The band of the N-C stretch of CH2 bonded to C and N (mixed with the rock of CH3 bonded to C; C-C stretch of CH3 bonded to C; the lower in wavenumber of 2 such; one mode per cell) at the reacting site before the step (O)2Hf(NEtMe)2* + H2O → (O)2Hf(NEtMe)(OH)* + HNEtMe (earlier: Hf(NEtMe)4 binds at O-H and loses NEtMe as HNEtMe, then the grafted group loses NEtMe as HNEtMe to another O-H) on amorphous SiO2 with 4.1 OH/nm² (1.5 nm² surface cell) was studied in rev-vdW-DF2 (remark: such values missed their lab check in r2SCAN+rVV10; one small patch, and a learned potential made the glass), where its wave number (harmonic) equals 866 1/cm.
The band of the symmetric N-H stretch of NH2 bonded to Ge (one mode per cell) at the reacting site after the step NH3(g) → NH2* + H* (at neighbouring atoms of two dimers in one row (bare Ge and bare Ge)) on clean Si(001)-(2×1) surface (2.4 nm² surface cell) was studied in rev-vdW-DF2 (remark: the product may have lower forms), where its wave number (harmonic) equals 3344 1/cm.
The band of the O-H stretch of OH bonded to Ga (one mode per cell) at the reacting site before the step O-AlCl2* + H2O → O-AlCl(OH)* + HCl (earlier: AlCl3 monomer binds at O-H and loses Cl as HCl) on amorphous InGaZnO4 with 6.9 OH/nm² (1.2 nm² surface cell) was studied in rev-vdW-DF2 (remark: such values missed their lab check in r2SCAN+rVV10; one small patch, and a learned potential made the glass), where its wave number (harmonic) equals 3674 1/cm.
Na on Cu's site next to interstitial H in Cu2O in Pn-3m (charge +1, C1 symmetry, local vibrational mode: the highest of 6, mainly a stretch of O-H) was studied in HSE06 at r2SCAN's lattice (remark: the structure may be metastable in r2SCAN), where its wave number within the harmonic approximation equals 3551 1/cm.
Within rev-vdW-DF2, the band of the Ta-Cl stretch of Cl bonded to Hf and Ta (mixed with the Ta-Cl stretch of Cl bonded to Ta; one mode per cell) at the reacting site after the step O-H* + TaCl5 → O-TaCl4* + HCl on hydroxylated m-HfO2(-111) with 2.3 terminal and 2.3 bridging OH groups per nm² (1.3 nm² surface cell) (remark: such values missed their lab check in r2SCAN+rVV10; the product may have lower forms; less sure, as it couples to atoms that were held) is found to have a wave number (harmonic) of 309 1/cm.
A gain peak (mostly the bend of NH bonded to two Si) in the infrared difference spectrum (after less before, reacting groups only, field normal to the surface, 20 cm-1 line width) of the step N-H* + HfBr4 → N-HfBr3* + HBr on β-Si3N4(0001) surface terminated with 6.0 NH2 and 6.0 NH per nm² (1.5 nm² surface cell) was studied in r2SCAN+rVV10 (remark: such values missed their lab check in r2SCAN+rVV10; the product may have lower forms), where its wave number (harmonic) equals 1159 1/cm.
The band of the bend of OH bonded to two Al (mixed with the wag of CH2 bonded to C and Ru; the 2nd highest in wavenumber of 3 such; one mode per cell) at the reacting site after the step Ru(dmbd)(CO)3 → Ru(dmbd)(CO)2* + CO (dmbd = 2,3-dimethylbutadiene) on hydroxylated α-Al2O3(0001), with 15.3 bridging OH per nm² (1.4 nm² cell) was studied in GGA-PBEsol (remark: such values missed their lab check in r2SCAN+rVV10; the product may have lower forms), where its wave number (harmonic) equals 823 1/cm.
Within GGA-PBEsol, the band of the twist of CH2 bonded to two Mo and O (one mode per cell) at the reacting site after the step OMe* → H2C=O* + H* (earlier: OMe is adsorbed alone) on clean (110) surface of molybdenum (1.1 nm² surface cell) (remark: such values missed their lab check in r2SCAN+rVV10; the product may have lower forms) is found to have a wave number (harmonic) of 1026 1/cm.
A carbon–carbon defect pair (C_{S}–C_{S}) in tungstenite (tungsten disulfide) in P63/mmc, No. 194 (2H polytype, at the measured lattice, charge 0, D3h symmetry, local vibrational mode: the 2nd highest of 5, shared by the defect's C and C) was studied in r²SCAN, where its wave number within the harmonic approximation equals 697 1/cm and its harmonic frequency with both ¹²C atoms of the defect replaced by ¹³C equals 671 1/cm.
Within r²SCAN, an oxygen–silicon defect pair (O_{As}–Si_{Ga}) in zinc blende gallium arsenide (charge 0, Cs symmetry, local vibrational mode: the 3rd highest of 4) is found to have a wave number within the harmonic approximation of 370 1/cm, a harmonic mode frequency ω (64-site supercell, Brillouin zone sampled at one point) of 370 1/cm, a wavenumber ν̃ in the harmonic approximation (Si-30 replacing Si-28 on the defect's Si site) of 363 1/cm and a harmonic wavenumber after ¹⁶O → ¹⁸O isotopic substitution of the defect's oxygen of 364 1/cm.
The band of the rock of CH3 bonded to C (mixed with the rock of CH2 bonded to C and N; the lower in wavenumber of 2 such; one mode per cell) at the reacting site after the step O-H* + Hf(NEtMe)4 → O-Hf(NEtMe)3* + HNEtMe on Ge(100)-(2×1), with one OH and one H on each dimer, and every OH on the same side of the row (1.3 nm² cell) was studied in r2SCAN+rVV10 (remark: the product may have lower forms), where its wave number (harmonic) equals 818 1/cm and its harmonic wavenumber ν̃ of the deuterated analogue (D instead of H) equals 599 1/cm.
An aluminum–nitrogen defect pair (Al_{Hf}–N_{O}) in HZO in Pc, No. 7 (polar orthorhombic phase, Hf and Zr in alternate (001) planes, charge +3, at a 3-fold site of O, C1 symmetry, local vibrational mode: the highest of 2) was studied in PBEsol at r2SCAN's lattice (remark: its lab check passed, but had no case like this), where its wave number within the harmonic approximation equals 1148 1/cm.
Within r²SCAN, a boron–magnesium defect pair (B_{Ga}–Mg_{Ga}) in wurtzite gallium nitride (charge 0, C1 symmetry, local vibrational mode: the 8th highest of 9, in a phonon gap) (remark: its lab check passed, but had no case like this) is found to have a wave number within the harmonic approximation of 427 1/cm, a harmonic wavenumber ν̃ after ¹¹B → ¹⁰B isotope substitution of the defect boron atom of 432 1/cm and a harmonic wavenumber after ¹⁴N → ¹⁵N isotope substitution at an N site 1.55 Å from the defect B atom of 423 1/cm.
B on Mg's site next to N on O's site in MgO in Fm-3m (charge 0, Cs symmetry, local vibrational mode: the 2nd highest of 4) was studied in RPBE at r2SCAN's lattice (remark: its lab check passed, but had no case like this), where its wave number within the harmonic approximation equals 924 1/cm.
A carbon–rhenium defect pair (C_{S}–Re_{Mo}) in molybdenite (molybdenum disulfide) in P63/mmc, No. 194 (2H polytype, at the measured lattice, charge +1, Cs symmetry, local vibrational mode: the 3rd highest of 3) was studied in RPBE, where its wave number within the harmonic approximation equals 592 1/cm.
The band of the O-H stretch of OH bonded to three La (one mode per cell) at the reacting site after the step O-H* + O-HfCl3* → (O)2HfCl2* + HCl (earlier: HfCl4 binds at O-H and loses Cl as HCl) on hydroxylated hexagonal La2O3(0001), with 10.0 OH per nm² (1.2 nm² cell) was studied in GGA-PBEsol (remark: such values missed their lab check in r2SCAN+rVV10; one of several forms of this termination; the product may have lower forms), where its wave number (harmonic) equals 3714 1/cm.